When LuTaO4 (I4_1/a) (pressure: 20 GPa) is calculated with Hartree-Fock, the calculated band gap is 14.57 eV.

When C18H10Cl2P2O4 (P21/c) is calculated with rVV10 (remark: without LO-TO splitting), the highest zone-center phonon is 3246 cm⁻¹.

We ran WC on MnPd2Sb (Fm-3m) (on the lattice of MnNi2Sb) and found that its density of states within about 0.2 eV of the Fermi level is 0.402 states/eV per atom, its mean Fermi velocity is 5.941 10⁵ m/s, its spin polarisation near the Fermi level is -14.84 % and its largest spin moment on one atom is 3.504 μB.

When Rh3AgCu2Al2 (Pmmm) is calculated with r2SCAN, the volume is 13.4 Å³ per atom.

We ran PBEsol on YGeTaO6 (P4_2nm) and found that its static dielectric constant is 29.8.

We ran r2SCAN+D3(BJ) on PtNO2F6 (Cmmm) (at 6 GPa) and found that its longest distance from O to its first shell of neighbours is 1.129 Å and its change in volume is -12.34 %.

When KLiTlSb (R3m) is calculated with PBEsol, the elastic constant C33 is 19.75 GPa, the elastic constant C44 is 7.38 GPa, the Poisson's ratio (Hill average) is 0.282, the longitudinal speed of sound in a polycrystal is 2.462 km/s, the transverse speed of sound in a polycrystal is 1.357 km/s and the elastic Debye temperature is 142.7 K.

When Mn3Co4Ni5 (Pmm2) is calculated with PET-OMat-S (machine-learned potential), the volume is 11.2 Å³ per atom.

When an isolated sheet of ordered SnSe0.75Te0.25 is calculated with HSE06, the lattice constant a is 4.282 Å, the lattice constant b is 9.080 Å, the mean distance to the nearest neighbour is 2.733 Å, the height between the outermost atoms is 2.966 Å, the shortest distance from Te to its first shell of neighbours is 2.906 Å and the longest distance from Te to its first shell of neighbours is 3.399 Å.

We ran LDA on AgZnGaS3 (Cm) (+2% (001) biaxial strain, out-of-plane dimension fixed) and found that its electron effective mass is 0.12 electron masses.

We ran r2SCAN-L on Pt5InGe (P4/mmm) (ε_biax = +1.5% in the (001) plane) and found that its density of states within about 0.2 eV of the Fermi level is 0.518 states/eV per atom.

When TaTi3Al8 (Cm) is calculated with PBEsol, the formation energy is -0.39 eV per atom.

When Pt5PdS12 (C2/m) is calculated with r2SCAN+D3(BJ), the calculated band gap is 0.84 eV.

We ran PBEsol on Cd2Si2PAs3 (C2) (P1-ordered, unlike-pair fraction 67%) and found that its volume is 23.0 Å³ per atom.

We ran PET-OMat-S (machine-learned potential) on MnPdNiGa (I-4m2) (+2% (001) biaxial strain, out-of-plane dimension fixed) and found that its energy relative to the unstrained cell is 8.615 meV/atom and its mean in-plane stress, positive in tension is 4.926 GPa.

We ran MACE-MPA-0 (machine-learned potential) on Nb2Ir3Zn (P4/mmm) and found that its lowest optical phonon at the zone centre (negative if imaginary) is 60.34 cm⁻¹.

When La2NiFeSi4 (Amm2) is calculated with PET-OMat-S (machine-learned potential), the lowest optical phonon at the zone centre (negative if imaginary) is 104.8 cm⁻¹.

We ran SevenNet-l3i5 (machine-learned potential) on Ba2SrIrO6 (Fm-3m) and found that its formation energy is -2.04 eV per atom.

We ran PET-OMat-S+D3(BJ) (machine-learned potential) on In6TeSe2S3 (P3m1) (uniaxial [11-20] strain of -1%) and found that its volume is 28.5 Å³ per atom.

When Cr2TaMoC4 (P2/m) is calculated with PBEsol, the lowest optical phonon at the zone centre (negative if imaginary) is -50.80 cm⁻¹.

When PbHg3STe3 (Pmm2) is calculated with PBEsol, the calculated band gap is 0.44 eV.

We ran r2SCAN on CrBiS2 (R-3m) and found that its lattice constant a is 3.519 Å, its lattice constant c is 24.51 Å, its density is 6.163 g/cm³ and its mean distance to the nearest neighbour is 2.502 Å.

When Mg2CdZnTe4 (Pm) is calculated with HSE06, the calculated band gap is 2.15 eV.

We ran r2SCAN on MoNi2Ga (P4/mmm) and found that its lattice constant a is 2.677 Å, its lattice constant c is 6.914 Å, its density is 9.486 g/cm³ and its mean distance to the nearest neighbour is 2.522 Å.